DFT results

Compound  System  Theory  Remark  Transition level above valence band of amorphous ZrO2 (+4/+2) [eV]
V_O–2H complex near the interface of a-ZrO2 on a-Al2O3  0.1 Å from interface 1 on the amorphous Al2O3 side  r2SCAN  one site in one model; the passivant doesn't stay bonded at the defect; the defect moves or rebonds away from this site; a nearby site is lower; a lower state of another sort isn't counted; its depth differs with its charge; the same calculation in HSE06 missed its lab check  2.68